Simulation summary

At the HSE level, the (0001) surface plane of rhombohedral TaRu3 (space group R-3m) (8.8 Å thin film) (remark: doubtful: it includes the strain energy of another functional's geometry) shows a surface energy per unit area of 2.4 J/m2.
At the HSE level, the (110) surface of ScIrCoGa (space group F-43m) (12.9 Å film) (remark: doubtful: it includes the strain energy of another functional's geometry) shows a surface energy per unit area of 2.1 J/m2.
According to vdW-DF2, the (010) surface plane of orthorhombic Ag5Cu (space group Amm2) (8.4 Å thin film) (remark: doubtful: it includes the strain energy of another functional's geometry) has a surface energy per unit area of 0.6 J/m2.
At the HSE level, the (10-11) surface of Ca4Pt3 (space group R-3m) (12.4 Å film) (remark: doubtful: it includes the strain energy of another functional's geometry) shows a surface energy per unit area of 0.8 J/m2.
According to r2SCAN+D4, the (110) surface of MgAu2Bi (space group P4/mmm) (12.1 Å film) (remark: doubtful: it includes the strain energy of another functional's geometry) has a surface energy per unit area of 0.7 J/m2.
At the HSE level, the (10-10) surface plane of trigonal AuCuSn2 (space group P-3m1) (11.0 Å thin film) (remark: doubtful: it includes the strain energy of another functional's geometry) shows a surface energy per unit area of 0.7 J/m2.
At the r²SCAN level, the (11-20) surface plane of hexagonal PtPd (space group P-6m2) (12.2 Å thin film) shows a surface energy per unit area of 1.9 J/m2.
At the HSE12s level, the (101) surface plane of tetragonal Mg2Sc2Ir4B (space group I4/mmm) (4.7 Å thin film) (remark: doubtful: it includes the strain energy of another functional's geometry) shows a surface energy per unit area of 1.8 J/m2.
At the HSE level, the (001) surface plane of monoclinic Sr2ZnO3 (space group C2/c) (17.7 Å thin film) shows a surface energy per unit area of 1.0 J/m2.
According to r2SCAN+D3(BJ), the (11-20) surface plane of hexagonal V4ZnAlC2 (space group P-6m2) (5.8 Å thin film) (remark: doubtful: it includes the strain energy of another functional's geometry) has a surface energy per unit area of 3.3 J/m2.
According to PET-OMAD-S (machine-learned potential), the (100) surface plane of tetragonal CaPd2GeSi (space group I4mm) (8.4 Å thin film) has a surface energy per unit area of 1.1 J/m2.
According to r2SCAN+D3(BJ), the (11-20) surface plane of rhombohedral Cd4ZnS4Te (space group R3m) (4.1 Å thin film) has a surface energy per unit area of 0.4 J/m2.
According to r2SCAN+D3(BJ), the (110) surface plane of cubic K2YO6I (space group Fm-3m) (5.8 Å thin film) has a surface energy per unit area of 1.4 J/m2.
At the AM05 level, the (110) surface plane of triclinic Pb7S2Se2Te3 (space group P-1) (8.5 Å thin film) (remark: doubtful: it includes the strain energy of another functional's geometry) shows a surface energy per unit area of 0.3 J/m2.
According to HSE, the (010) surface of Pb2Cd2S3Te (space group Cm) (6.1 Å film) (remark: doubtful: the cells may differ in a second way, such as a distortion that only some of them made, so their differences needn't come from the stated change) has a surface energy per unit area of 0.3 J/m2.
At the LDA level, the (10-10) surface plane of hexagonal Y3ZnGa3Ge2 (space group P-62m) (18.3 Å thin film) (remark: doubtful: it includes the strain energy of another functional's geometry) shows a surface energy per unit area of 1.3 J/m2.